Computed values

| crystal | symmetry | method | result |
|---|---|---|---|
| LaAc(BO₃)₂ | C2/c, monoclinic | r²SCAN | Ac 5f orbital occupancy per atom 0.4; VBM-referenced center of mass of the occupied Ac 5f partial DOS -2.27 eV; B 2p orbital occupancy per atom 1.0; VBM-referenced center of mass of the occupied B 2p partial DOS -4.08 eV; O 2p orbital occupancy per atom 4.8; VBM-referenced center of mass of the occupied O 2p partial DOS -2.41 eV |
| BaScCr₂O₈ | P-3m1, trigonal | r2SCAN+U | Ba 5p orbital occupancy per atom 5.9; barycentre of the filled part of the Ba 5p band referenced to the Fermi energy -12.69 eV; Sc 3d orbital occupancy per atom 1.1; barycentre of the filled part of the Sc 3d band referenced to the Fermi energy -5.23 eV; Cr 3d orbital occupancy per atom 3.9; barycentre of the filled part of the Cr 3d band referenced to the Fermi energy -5.84 eV |
| Ba₂PdZn₆ | P-3m1, trigonal | r²SCAN | Ba 5p orbital occupancy per atom 6.0; barycentre of the filled part of the Ba 5p band referenced to the Fermi energy -13.81 eV; Pd 4d orbital occupancy per atom 9.6; barycentre of the filled part of the Pd 4d band referenced to the Fermi energy -3.06 eV; Zn 3d orbital occupancy per atom 10; barycentre of the filled part of the Zn 3d band referenced to the Fermi energy -7.39 eV |
| Y₃AuTe₂ | Fddd, orthorhombic | r2SCAN+rVV10 | Te 5p orbital occupancy per atom 4.6; barycentre of the filled part of the Te 5p band referenced to the Fermi energy -3.94 eV |
| MnScO₃ | P2₁/c, monoclinic | r2SCAN+U | Mn 3d orbital occupancy per atom 4.9; VBM-referenced center of mass of the occupied Mn 3d partial DOS -3.97 eV; Sc 3d orbital occupancy per atom 1.2; VBM-referenced center of mass of the occupied Sc 3d partial DOS -3.94 eV; O 2p orbital occupancy per atom 5.0; VBM-referenced center of mass of the occupied O 2p partial DOS -3.64 eV |
| BaAg2In3 | Cmcm | r²SCAN | In 5p orbital occupancy per atom 2.5; barycentre of the filled part of the In 5p band referenced to the Fermi energy -2.69 eV |
| AgInTeSe | Cc, monoclinic | r2SCAN+rVV10 | Ag 4d orbital occupancy per atom 9.9; VBM-referenced center of mass of the occupied Ag 4d partial DOS -3.59 eV; In 5s orbital occupancy per atom 1.1; VBM-referenced center of mass of the occupied In 5s partial DOS -6.22 eV; In 5p orbital occupancy per atom 1.6; Te 5s orbital occupancy per atom 1.7 |
| YbMgCd₂ | Fm-3m, cubic | r²SCAN | Yb 5d orbital occupancy per atom 3.1; barycentre of the filled part of the Yb 5d band referenced to the Fermi energy -2.03 eV; Yb 4f orbital occupancy per atom 13.8; barycentre of the filled part of the Yb 4f band referenced to the Fermi energy -0.29 eV; Cd 4d orbital occupancy per atom 9.9; barycentre of the filled part of the Cd 4d band referenced to the Fermi energy -9.04 eV |
| PbAcO₂I | P2₁/m, monoclinic | r2SCAN+rVV10 | Ac 5f orbital occupancy per atom 0.5; VBM-referenced center of mass of the occupied Ac 5f partial DOS -2.18 eV; O 2p orbital occupancy per atom 4.7; VBM-referenced center of mass of the occupied O 2p partial DOS -1.95 eV; I 5p orbital occupancy per atom 5.3; VBM-referenced center of mass of the occupied I 5p partial DOS -1.73 eV |
| Ba₂TeCl₂ | P-3m1, trigonal | r2SCAN+rVV10 | Ba 5p orbital occupancy per atom 6.0; VBM-referenced center of mass of the occupied Ba 5p partial DOS -12.20 eV; Te 5s orbital occupancy per atom 1.9; VBM-referenced center of mass of the occupied Te 5s partial DOS -8.81 eV; Te 5p orbital occupancy per atom 5.4; VBM-referenced center of mass of the occupied Te 5p partial DOS -0.42 eV |
| KYCl₄ | P2/c, monoclinic | r2SCAN+rVV10 | K 3p orbital occupancy per atom 6.0; VBM-referenced center of mass of the occupied K 3p partial DOS -10.99 eV; Y 4d orbital occupancy per atom 1.6; Cl 3p orbital occupancy per atom 5.5; VBM-referenced center of mass of the occupied Cl 3p partial DOS -1.33 eV |
| CrSeI | Cmcm, orthorhombic | r2SCAN+rVV10 | Cr 3d orbital occupancy per atom 4.7; VBM-referenced center of mass of the occupied Cr 3d partial DOS -2.19 eV; Se 4p orbital occupancy per atom 4.6; VBM-referenced center of mass of the occupied Se 4p partial DOS -2.97 eV; I 5p orbital occupancy per atom 5.3; VBM-referenced center of mass of the occupied I 5p partial DOS -2.23 eV |
| KTi₆S₈ | P-3, trigonal | r²SCAN | K 3p orbital occupancy per atom 6.0; barycentre of the filled part of the K 3p band referenced to the Fermi energy -15.87 eV; Ti 3d orbital occupancy per atom 2.9; barycentre of the filled part of the Ti 3d band referenced to the Fermi energy -2.90 eV; S 3p orbital occupancy per atom 4.7; barycentre of the filled part of the S 3p band referenced to the Fermi energy -4.78 eV |
| CrRhAs2 | Pmn21 | r²SCAN | Cr 3d orbital occupancy per atom 5.0; barycentre of the filled part of the Cr 3d band referenced to the Fermi energy -2.45 eV; Rh 4d orbital occupancy per atom 8.3; barycentre of the filled part of the Rh 4d band referenced to the Fermi energy -3.32 eV; As 4s orbital occupancy per atom 1.6; barycentre of the filled part of the As 4s band referenced to the Fermi energy -11.96 eV |
| CsHgPdF₅ | Imma, orthorhombic | r²SCAN | F 2p orbital occupancy per atom 5.7; VBM-referenced center of mass of the occupied F 2p partial DOS -4.53 eV |
| Ba₂Ca₂Sb₂O | I4/mmm, tetragonal | r2SCAN+rVV10 | O 2p orbital occupancy per atom 5.4; VBM-referenced center of mass of the occupied O 2p partial DOS -3.19 eV |
| YPdPb | P-62m, hexagonal | r²SCAN | Y 4d orbital occupancy per atom 2.0; barycentre of the filled part of the Y 4d band referenced to the Fermi energy -2.39 eV; Pd 4d orbital occupancy per atom 9.3; barycentre of the filled part of the Pd 4d band referenced to the Fermi energy -3.44 eV; Pb 6s orbital occupancy per atom 1.5; barycentre of the filled part of the Pb 6s band referenced to the Fermi energy -9.21 eV |
| La₃MnFe₈ | R3m, rhombohedral | r²SCAN | Fe 3d orbital occupancy per atom 6.7; barycentre of the filled part of the Fe 3d band referenced to the Fermi energy -2.49 eV |
| SrAu₁₀Ga₂ | Fmmm, orthorhombic | r²SCAN | Au 5d orbital occupancy per atom 9.7; barycentre of the filled part of the Au 5d band referenced to the Fermi energy -4.60 eV; Ga 4s orbital occupancy per atom 1.2; barycentre of the filled part of the Ga 4s band referenced to the Fermi energy -7.53 eV; Ga 4p orbital occupancy per atom 2.5; barycentre of the filled part of the Ga 4p band referenced to the Fermi energy -4.55 eV |
| Cs₂CuAsO₄ | P2₁/m, monoclinic | r²SCAN | Cs 5p orbital occupancy per atom 5.9; VBM-referenced center of mass of the occupied Cs 5p partial DOS -8.00 eV; Cu 3d orbital occupancy per atom 9.6; VBM-referenced center of mass of the occupied Cu 3d partial DOS -1.21 eV; As 4s orbital occupancy per atom 0.5; VBM-referenced center of mass of the occupied As 4s partial DOS -9.40 eV |
| CsTe4Se2 | P1 | r2SCAN+rVV10 | Cs 5p orbital occupancy per atom 6.0; VBM-referenced center of mass of the occupied Cs 5p partial DOS -8.34 eV; Te 5s orbital occupancy per atom 1.9; VBM-referenced center of mass of the occupied Te 5s partial DOS -10.97 eV; Te 5p orbital occupancy per atom 4.0; VBM-referenced center of mass of the occupied Te 5p partial DOS -2.68 eV |
| Y5Pd2Sb | I4/mcm | r²SCAN | Sb 5p orbital occupancy per atom 3.9; barycentre of the filled part of the Sb 5p band referenced to the Fermi energy -3.20 eV |
| ordered ScIn₀.₇₅Al₀.₂₅ | P4/mmm, tetragonal | r²SCAN | Sc 3d orbital occupancy per atom 1.9; barycentre of the filled part of the Sc 3d band referenced to the Fermi energy -1.48 eV; In 5s orbital occupancy per atom 1.1; barycentre of the filled part of the In 5s band referenced to the Fermi energy -5.94 eV; In 5p orbital occupancy per atom 2.4; barycentre of the filled part of the In 5p band referenced to the Fermi energy -2.58 eV |
| Sc3Co8Cu | R3m | r²SCAN | Sc 3d orbital occupancy per atom 2.0; barycentre of the filled part of the Sc 3d band referenced to the Fermi energy -2.33 eV; Co 3d orbital occupancy per atom 7.8; barycentre of the filled part of the Co 3d band referenced to the Fermi energy -2.68 eV; Cu 3d orbital occupancy per atom 9.7; barycentre of the filled part of the Cu 3d band referenced to the Fermi energy -2.85 eV |
| Pt₂PTe₂ | P6₃/mmc, hexagonal | r2SCAN+rVV10 | Te 5p orbital occupancy per atom 4.0; barycentre of the filled part of the Te 5p band referenced to the Fermi energy -4.09 eV |
| TaAu3 | Pmmn | r²SCAN | Ta 5d orbital occupancy per atom 4.1; barycentre of the filled part of the Ta 5d band referenced to the Fermi energy -3.11 eV; Au 5d orbital occupancy per atom 9.6; barycentre of the filled part of the Au 5d band referenced to the Fermi energy -5.43 eV |
| LaY2Au3 | P4/mmm | r²SCAN | La 5d orbital occupancy per atom 2.3; barycentre of the filled part of the La 5d band referenced to the Fermi energy -2.21 eV; La 4f orbital occupancy per atom 0.2; barycentre of the filled part of the La 4f band referenced to the Fermi energy -1.91 eV; Y 4d orbital occupancy per atom 2.1; barycentre of the filled part of the Y 4d band referenced to the Fermi energy -2.68 eV |
| Ti₂BiAs | P6₃/mmc, hexagonal | r²SCAN | Ti 3d orbital occupancy per atom 3.0; barycentre of the filled part of the Ti 3d band referenced to the Fermi energy -2.00 eV; Bi 6s orbital occupancy per atom 1.7; barycentre of the filled part of the Bi 6s band referenced to the Fermi energy -11.21 eV; Bi 6p orbital occupancy per atom 3.6; barycentre of the filled part of the Bi 6p band referenced to the Fermi energy -2.87 eV |
| Na3Ba7Pd2 | Cmmm | r²SCAN | Ba 5p orbital occupancy per atom 6.0; barycentre of the filled part of the Ba 5p band referenced to the Fermi energy -14.64 eV; Pd 4d orbital occupancy per atom 9.7; barycentre of the filled part of the Pd 4d band referenced to the Fermi energy -3.14 eV |
| C₁₅H₁₃Cl₃LuN₃O | P-1, triclinic | r2SCAN+rVV10 | Cl 3p orbital occupancy per atom 5.6; VBM-referenced center of mass of the occupied Cl 3p partial DOS -1.04 eV |
| AgNbO3 | R3c | r²SCAN | Ag 4d orbital occupancy per atom 9.9; VBM-referenced center of mass of the occupied Ag 4d partial DOS -1.25 eV; Nb 4d orbital occupancy per atom 2.6; VBM-referenced center of mass of the occupied Nb 4d partial DOS -4.42 eV; O 2p orbital occupancy per atom 4.9; VBM-referenced center of mass of the occupied O 2p partial DOS -3.08 eV |
| Ho₃Cu₄Sn₄ | C2/m, monoclinic | r²SCAN | Sn 5p orbital occupancy per atom 3.2; barycentre of the filled part of the Sn 5p band referenced to the Fermi energy -2.83 eV |